Within DFT-r2SCAN, an O atom (bonded to 2 In, 1 Ga and 1 Zn; to 1 In, 1 Ga and 1 Zn without the defect; 3.95 Å from the defect) at interstitial H (charge +1; as a hydroxyl; nearest metals Zn at 2.4 Å, Zn at 2.6 Å, In at 2.7 Å, Ga at 3.0 Å and In at 3.0 Å) in non-crystalline InGaZnO<sub>4</sub> formed by cooling at 270 kelvin per picosecond (remark: not checked against measurements; a learned potential made the glass; includes a lasting rearrangement of the glass; without the cell's charged background, about 0.2 eV higher per unit of positive charge; with the core hole its sign may differ) is found to have an O 1s XPS binding energy shift (initial-state approximation) referenced to the mean of all O sites in the defect-free film of -0.30 eV and an initial-state chemical shift of the O 1s XPS binding energy from the same atom's defect-free value of -0.04 eV.
An O atom (bonded to 2 In and 1 Ga; 2.78 Å from the defect) at interstitial H (charge +1; as a hydroxyl; nearest metals In at 2.6 Å, In at 2.6 Å, In at 3.0 Å, In at 3.1 Å and In at 3.2 Å) in amorphous In-Ga-Zn-O (In:Ga:Zn = 10:1:1) was studied in DFT-r2SCAN (remark: not checked against measurements; a learned potential made the glass; includes a lasting rearrangement of the glass; without the cell's charged background, about 0.2 eV higher per unit of positive charge; with the core hole its sign may differ), where its O 1s XPS binding energy shift (initial-state approximation) referenced to the mean of all O sites in the defect-free film equals 0.37 eV and its initial-state chemical shift of the O 1s XPS binding energy from the same atom's defect-free value equals 0.20 eV.
An O atom (bonded to 3 In and 1 Ga; 3.13 Å from the defect) at an O vacancy holding one H (charge +1; as H on metal; the missing O was bonded to 3 In; nearest metals In at 2.0 Å, In at 2.2 Å, In at 2.5 Å, Ga at 3.4 Å and In at 3.4 Å) in a-In-Ga-O (cation ratio In:Ga = 1:1) was studied in DFT-r2SCAN (remark: not checked against measurements; a learned potential made the glass; without the cell's charged background, about 0.2 eV higher per unit of positive charge; with the core hole its sign may differ), where its O 1s XPS binding energy shift (initial-state approximation) referenced to the mean of all O sites in the defect-free film equals 0.59 eV and its initial-state chemical shift of the O 1s XPS binding energy from the same atom's defect-free value equals 0.27 eV.
Within DFT-r2SCAN, an O atom (bonded to 1 In and 3 Zn; 3.42 Å from the defect) at interstitial H (charge -1; as a hydroxyl; nearest metals Zn at 2.0 Å, Zn at 2.2 Å, Zn at 2.6 Å, In at 2.6 Å and Zn at 2.7 Å) in amorphous In-Zn oxide (In:Zn = 1:3) (remark: not checked against measurements; a learned potential made the glass; it may ionize in a larger cell; metals trap two of the electrons, and in HSE06 such forms are almost never as stable as charge +1; without the cell's charged background, about 0.2 eV higher per unit of positive charge; with the core hole its sign may differ) is found to have an O 1s XPS binding energy shift (initial-state approximation) referenced to the mean of all O sites in the defect-free film of -0.31 eV and an initial-state chemical shift of the O 1s XPS binding energy from the same atom's defect-free value of -0.28 eV.
An O atom (bonded to 4 Zn; 2.90 Å from the defect) at an O vacancy holding one H (charge +1; as H on metal; the missing O was bonded to 1 In, 1 Ga and 2 Zn; nearest metals Zn at 2.0 Å, Zn at 2.0 Å, In at 2.2 Å, Ga at 2.5 Å and Zn at 3.4 Å) in amorphous In-Ga-Zn-O (In:Ga:Zn = 1:1:2) was studied in DFT-r2SCAN (remark: not checked against measurements; a learned potential made the glass; without the cell's charged background, about 0.2 eV higher per unit of positive charge; with the core hole its sign may differ), where its O 1s XPS binding energy shift (initial-state approximation) referenced to the mean of all O sites in the defect-free film equals -0.27 eV and its initial-state chemical shift of the O 1s XPS binding energy from the same atom's defect-free value equals 0.11 eV.
An O atom (bonded to 1 In, 1 Ga and 2 Zn; 2.63 Å from the defect) at an O vacancy (charge +2; the missing O was bonded to 1 In, 2 Ga and 1 Zn; nearest metals Zn at 2.3 Å, In at 2.6 Å, Ga at 2.8 Å, Ga at 2.9 Å and Ga at 3.1 Å) in amorphous In-Ga-Zn-O (In:Ga:Zn = 1:3:6) was studied in DFT-r2SCAN (remark: not checked against measurements; a learned potential made the glass; without the cell's charged background, about 0.2 eV higher per unit of positive charge; with the core hole its sign may differ), where its O 1s XPS binding energy shift (initial-state approximation) referenced to the mean of all O sites in the defect-free film equals 0.23 eV and its initial-state chemical shift of the O 1s XPS binding energy from the same atom's defect-free value equals 0.37 eV.
An O atom (bonded to 1 In, 1 Ga and 1 Zn; to 1 In, 1 Ga and 2 Zn without the defect; 3.17 Å from the defect) at an O vacancy holding one H (charge +1; as H on metal; the missing O was bonded to 3 In and 1 Zn; nearest metals Zn at 1.8 Å, In at 2.2 Å, In at 2.4 Å, In at 2.6 Å and In at 3.2 Å) in amorphous In-Ga-Zn-O (In:Ga:Zn = 2:1:2) was studied in DFT-r2SCAN (remark: not checked against measurements; a learned potential made the glass; without the cell's charged background, about 0.2 eV higher per unit of positive charge; with the core hole its sign may differ), where its O 1s XPS binding energy shift (initial-state approximation) referenced to the mean of all O sites in the defect-free film equals -0.26 eV and its initial-state chemical shift of the O 1s XPS binding energy from the same atom's defect-free value equals -0.20 eV.
An O atom (bonded to 4 In; 3.22 Å from the defect) at interstitial H (charge -1; as H on metal; nearest metals In at 1.8 Å, In at 2.0 Å, In at 2.8 Å, In at 3.2 Å and In at 3.3 Å) in amorphous In<sub>2</sub>O<sub>3</sub> was studied in DFT-r2SCAN (remark: not checked against measurements; a learned potential made the glass; usually not the lowest form at this charge; without the cell's charged background, about 0.2 eV higher per unit of positive charge; with the core hole its sign may differ), where its O 1s XPS binding energy shift (initial-state approximation) referenced to the mean of all O sites in the defect-free film equals 0.17 eV and its initial-state chemical shift of the O 1s XPS binding energy from the same atom's defect-free value equals 0.04 eV.
Within DFT-r2SCAN, an O atom (bonded to 3 Ga; 3.45 Å from the defect) at an O vacancy (charge +2; the missing O was bonded to 3 Ga; nearest metals Ga at 2.4 Å, Ga at 2.5 Å, Ga at 2.6 Å, Ga at 3.5 Å and Ga at 3.5 Å) in amorphous Ga2O3 (remark: not checked against measurements; a learned potential made the glass; includes a lasting rearrangement of the glass; without the cell's charged background, about 0.2 eV higher per unit of positive charge; with the core hole its sign may differ) is found to have an O 1s XPS binding energy shift (initial-state approximation) referenced to the mean of all O sites in the defect-free film of 1.01 eV and an initial-state chemical shift of the O 1s XPS binding energy from the same atom's defect-free value of 0.17 eV.
An O atom (bonded to 3 In and 1 Ga; 3.09 Å from the defect) at an O vacancy holding one H (charge +1; as H on metal; the missing O was bonded to 2 In, 1 Ga and 1 Zn; nearest metals Ga at 2.0 Å, Zn at 2.2 Å, In at 2.4 Å, In at 2.6 Å and In at 2.8 Å) in amorphous In-Ga-Zn oxide (In:Ga:Zn = 4:1:1) was studied in DFT-r2SCAN (remark: not checked against measurements; a learned potential made the glass; without the cell's charged background, about 0.2 eV higher per unit of positive charge; with the core hole its sign may differ), where its O 1s XPS binding energy shift (initial-state approximation) referenced to the mean of all O sites in the defect-free film equals -0.01 eV and its initial-state chemical shift of the O 1s XPS binding energy from the same atom's defect-free value equals 0.01 eV.
Within DFT-r2SCAN, an O atom (bonded to 3 In and 1 Ga; 3.68 Å from the defect) at interstitial H (charge -1; as H on metal; nearest metals In at 1.8 Å, Ga at 1.8 Å, In at 3.1 Å, Ga at 3.1 Å and In at 3.4 Å) in amorphous In-Ga-Zn-O (In:Ga:Zn = 3:1:1) (remark: not checked against measurements; a learned potential made the glass; usually not the lowest form at this charge; without the cell's charged background, about 0.2 eV higher per unit of positive charge; with the core hole its sign may differ) is found to have an O 1s XPS binding energy shift (initial-state approximation) referenced to the mean of all O sites in the defect-free film of -0.03 eV and an initial-state chemical shift of the O 1s XPS binding energy from the same atom's defect-free value of -0.21 eV.
An O atom (bonded to 2 In and 2 Zn; 2.91 Å from the defect) at an O vacancy holding two H (charge 0; as two H on metals; the missing O was bonded to 1 In and 3 Zn; nearest metals Zn at 1.9 Å, Zn at 1.9 Å, In at 2.1 Å, Zn at 2.2 Å and In at 3.6 Å) in amorphous In-Ga-Zn-O (In:Ga:Zn = 5:1:6) was studied in DFT-r2SCAN (remark: not checked against measurements; a learned potential made the glass; with the core hole its sign may differ), where its O 1s XPS binding energy shift (initial-state approximation) referenced to the mean of all O sites in the defect-free film equals -0.20 eV and its initial-state chemical shift of the O 1s XPS binding energy from the same atom's defect-free value equals 0.06 eV.
An O atom (bonded to 1 Ga and 3 Zn; 3.66 Å from the defect) at an O vacancy (charge +2; the missing O was bonded to 1 In, 1 Ga and 2 Zn; nearest metals Ga at 2.0 Å, Zn at 2.1 Å, Zn at 2.6 Å, In at 2.7 Å and Zn at 3.2 Å) in amorphous In-Ga-Zn-O (In:Ga:Zn = 1:1:4) was studied in DFT-r2SCAN (remark: not checked against measurements; a learned potential made the glass; includes a lasting rearrangement of the glass; without the cell's charged background, about 0.2 eV higher per unit of positive charge; with the core hole its sign may differ), where its O 1s XPS binding energy shift (initial-state approximation) referenced to the mean of all O sites in the defect-free film equals 0.66 eV and its initial-state chemical shift of the O 1s XPS binding energy from the same atom's defect-free value equals 0.13 eV.
Within DFT-r2SCAN, an O atom (bonded to 4 Zn; 2.65 Å from the defect) at interstitial H (charge +1; as a hydroxyl; nearest metals Zn at 2.5 Å, Zn at 2.5 Å, Zn at 2.6 Å, Zn at 2.7 Å and Zn at 2.8 Å) in a-In-Zn-O (cation ratio In:Zn = 1:5) (remark: not checked against measurements; a learned potential made the glass; includes a lasting rearrangement of the glass; without the cell's charged background, about 0.2 eV higher per unit of positive charge; with the core hole its sign may differ) is found to have an O 1s XPS binding energy shift (initial-state approximation) referenced to the mean of all O sites in the defect-free film of 0.32 eV and an initial-state chemical shift of the O 1s XPS binding energy from the same atom's defect-free value of 0.31 eV.
Within DFT-r2SCAN, an O atom (bonded to 3 In and 1 Zn; 2.74 Å from the defect) at an O vacancy (charge 0; the missing O was bonded to 3 In; nearest metals In at 1.3 Å, In at 1.9 Å, In at 2.6 Å, In at 3.6 Å and Zn at 3.8 Å) in amorphous In-Ga-Zn oxide (In:Ga:Zn = 3:1:2) (remark: not checked against measurements; a learned potential made the glass; with the core hole its sign may differ) is found to have an O 1s XPS binding energy shift (initial-state approximation) referenced to the mean of all O sites in the defect-free film of 0.05 eV and an initial-state chemical shift of the O 1s XPS binding energy from the same atom's defect-free value of 0.12 eV.
An O atom (bonded to 1 Ga and 3 Zn; 3.03 Å from the defect) at an O vacancy holding two H (charge 0; as two H on metals; the missing O was bonded to 2 Ga and 2 Zn; nearest metals Ga at 1.9 Å, Zn at 2.3 Å, Zn at 2.7 Å, Zn at 3.0 Å and Ga at 3.0 Å) in a-Ga-Zn-O (cation ratio Ga:Zn = 1:1) was studied in DFT-r2SCAN (remark: not checked against measurements; a learned potential made the glass; with the core hole its sign may differ), where its O 1s XPS binding energy shift (initial-state approximation) referenced to the mean of all O sites in the defect-free film equals 0.52 eV and its initial-state chemical shift of the O 1s XPS binding energy from the same atom's defect-free value equals 0.05 eV.
An O atom (bonded to 3 In and 1 Zn; 3.26 Å from the defect) at an O vacancy holding one H (charge +1; as H on metal; the missing O was bonded to 3 In; nearest metals In at 2.0 Å, In at 2.1 Å, In at 2.8 Å, In at 3.3 Å and In at 3.7 Å) in a-In-Zn-O (cation ratio In:Zn = 2:1) was studied in DFT-r2SCAN (remark: not checked against measurements; a learned potential made the glass; without the cell's charged background, about 0.2 eV higher per unit of positive charge; with the core hole its sign may differ), where its O 1s XPS binding energy shift (initial-state approximation) referenced to the mean of all O sites in the defect-free film equals 0.38 eV and its initial-state chemical shift of the O 1s XPS binding energy from the same atom's defect-free value equals 0.13 eV.
An O atom (bonded to 1 Ga and 2 Zn; 1.61 Å from the defect) at interstitial H (charge -1; as a hydroxyl; nearest metals Ga at 2.4 Å, Zn at 2.5 Å, Zn at 2.5 Å, Zn at 2.7 Å and Ga at 2.7 Å) in amorphous In-Ga-Zn oxide (In:Ga:Zn = 1:3:2) was studied in DFT-r2SCAN (remark: not checked against measurements; a learned potential made the glass; metals trap two of the electrons, and in HSE06 such forms are almost never as stable as charge +1; includes a lasting rearrangement of the glass; without the cell's charged background, about 0.2 eV higher per unit of positive charge; with the core hole its sign may differ), where its O 1s XPS binding energy shift (initial-state approximation) referenced to the mean of all O sites in the defect-free film equals -0.17 eV and its initial-state chemical shift of the O 1s XPS binding energy from the same atom's defect-free value equals 0.21 eV.
Within DFT-r2SCAN, an O atom (bonded to 4 Zn; 2.76 Å from the defect) at interstitial H (charge -1; as a hydroxyl; nearest metals Zn at 2.5 Å, Zn at 2.5 Å, Zn at 2.6 Å, Zn at 2.6 Å and Zn at 3.1 Å) in a-Ga-Zn-O (cation ratio Ga:Zn = 1:5) (remark: not checked against measurements; a learned potential made the glass; metals trap two of the electrons, and in HSE06 such forms are almost never as stable as charge +1; includes a lasting rearrangement of the glass; without the cell's charged background, about 0.2 eV higher per unit of positive charge; with the core hole its sign may differ) is found to have an O 1s XPS binding energy shift (initial-state approximation) referenced to the mean of all O sites in the defect-free film of 0.04 eV and an initial-state chemical shift of the O 1s XPS binding energy from the same atom's defect-free value of 0.29 eV.
Within DFT-r2SCAN, an O atom (bonded to 3 Ga; 3.24 Å from the defect) at an O vacancy (charge 0; the missing O was bonded to 2 Ga and 1 Zn; nearest metals Ga at 1.5 Å, Ga at 1.7 Å, Zn at 2.2 Å, Ga at 3.2 Å and Ga at 3.3 Å) in a-Ga-Zn-O (cation ratio Ga:Zn = 2:1) (remark: not checked against measurements; a learned potential made the glass; with the core hole its sign may differ) is found to have an O 1s XPS binding energy shift (initial-state approximation) referenced to the mean of all O sites in the defect-free film of -0.15 eV and an initial-state chemical shift of the O 1s XPS binding energy from the same atom's defect-free value of -0.15 eV.
An O atom (bonded to 3 In; 2.38 Å from the defect) at interstitial H (charge -1; as a hydroxyl; nearest metals Ga at 2.3 Å, In at 2.5 Å, In at 2.7 Å, In at 2.9 Å and Zn at 3.2 Å) in amorphous In-Ga-Zn oxide (In:Ga:Zn = 2:2:1) was studied in DFT-r2SCAN (remark: not checked against measurements; a learned potential made the glass; metals trap two of the electrons, and in HSE06 such forms are almost never as stable as charge +1; without the cell's charged background, about 0.2 eV higher per unit of positive charge; with the core hole its sign may differ), where its O 1s XPS binding energy shift (initial-state approximation) referenced to the mean of all O sites in the defect-free film equals -0.53 eV and its initial-state chemical shift of the O 1s XPS binding energy from the same atom's defect-free value equals 0.01 eV.
Within DFT-r2SCAN, an O atom (bonded to 3 In and 1 Ga; 3.69 Å from the defect) at interstitial H (charge +1; as a hydroxyl; nearest metals Ga at 2.4 Å, In at 2.5 Å, Ga at 2.5 Å, In at 2.5 Å and In at 2.6 Å) in a-In-Ga-O (cation ratio In:Ga = 3:1) (remark: not checked against measurements; a learned potential made the glass; the structure isn't a minimum in HSE06; without the cell's charged background, about 0.2 eV higher per unit of positive charge; with the core hole its sign may differ) is found to have an O 1s XPS binding energy shift (initial-state approximation) referenced to the mean of all O sites in the defect-free film of -0.26 eV and an initial-state chemical shift of the O 1s XPS binding energy from the same atom's defect-free value of 0.04 eV.
An O atom (of a hydroxyl; neighbours Ga at 1.95 Å (which has 4 O), Zn at 1.96 Å (4 O), In at 2.43 Å (5 O); H at 1.082 Å; 1.08 Å from the defect) at interstitial H (charge -1; as a hydroxyl; nearest metals Zn at 2.4 Å, Ga at 2.5 Å, In at 2.6 Å, In at 2.7 Å and In at 2.8 Å) in amorphous In-Ga-Zn oxide (In:Ga:Zn = 5:1:3) was studied in DFT-r2SCAN (remark: not checked against measurements; a learned potential made the glass; metals trap two of the electrons, and in HSE06 such forms are almost never as stable as charge +1; without the cell's charged background, about 0.2 eV higher per unit of positive charge; with the core hole its sign may differ), where its O 1s XPS binding energy shift (initial-state approximation) referenced to the mean of all O sites in the defect-free film equals 0.80 eV and its initial-state chemical shift of the O 1s XPS binding energy from the same atom's defect-free value equals 1.44 eV.
An O atom (bonded to 2 In, 1 Ga and 1 Zn; 3.95 Å from the defect) at an O vacancy holding one H (charge -1; as H on metal; the missing O was bonded to 1 In, 1 Ga and 2 Zn; nearest metals In at 1.8 Å, Zn at 2.0 Å, Zn at 2.3 Å, Ga at 2.7 Å and Ga at 3.5 Å) in amorphous In-Ga-Zn oxide (In:Ga:Zn = 2:1:1) was studied in DFT-r2SCAN (remark: not checked against measurements; a learned potential made the glass; it may ionize in a larger cell; metals trap two of the electrons, and in HSE06 such forms are almost never as stable as charge +1; without the cell's charged background, about 0.2 eV higher per unit of positive charge; with the core hole its sign may differ), where its O 1s XPS binding energy shift (initial-state approximation) referenced to the mean of all O sites in the defect-free film equals 0.12 eV and its initial-state chemical shift of the O 1s XPS binding energy from the same atom's defect-free value equals -0.01 eV.